Computed values

DFT-r2SCAN gives SrMgRh (space group Pnma) an unscreened Drude ħω_p of 3.10 eV, a minimum unscreened plasma energy over polarizations of 2.83 eV, a first (lowest) plasmon energy of 6.83 eV, a plasmonic figure of merit −ε′/ε″ at 633 nm of 0.17, a percentage of solar radiation absorbed by an opaque slab of 42 % and a T_lum (film thickness 10 nm) of 28 %.
DFT-r2SCAN predicts that Mg₃Rh₂ (space group I4/mmm) has an unscreened Drude ħω_p of 5.63 eV, a minimum unscreened plasma energy over polarizations of 5.57 eV, a first (lowest) plasmon energy of 14.63 eV, a plasmonic figure of merit −ε′/ε″ at 633 nm of 0.40, a percentage of solar radiation absorbed by an opaque slab of 38 % and a T_lum (film thickness 10 nm) of 33 %.
DFT-r2SCAN predicts that La2Pt3AgAs4 (space group P-4m2) has an unscreened Drude ħω_p of 3.50 eV, a minimum unscreened plasma energy over polarizations of 2.51 eV, a first (lowest) plasmon energy of 13.46 eV, a percentage of solar radiation absorbed by an opaque slab of 48 %, a T_lum (film thickness 10 nm) of 28 % and a hyperbolic spectral bandwidth Δ(ħω) of 0.00 eV.
DFT-r2SCAN gives Sr₂Au₃Al (space group Pmm2) an unscreened Drude ħω_p of 4.59 eV, a minimum unscreened plasma energy over polarizations of 3.77 eV, a first (lowest) plasmon energy of 8.26 eV, a plasmonic figure of merit −ε′/ε″ at 633 nm of 0.93, a percentage of solar radiation absorbed by an opaque slab of 34 % and a T_lum (film thickness 10 nm) of 47 %.